Q: What does DFT (PBEsol) give for W3Mo4 in C2/m?
A: The volume is 15.5 Å³/atom.

Task: estimate the DFT (PBEsol) result for Mo6TaNb2 in C2/m.
Answer: volume 16.0 Å³/atom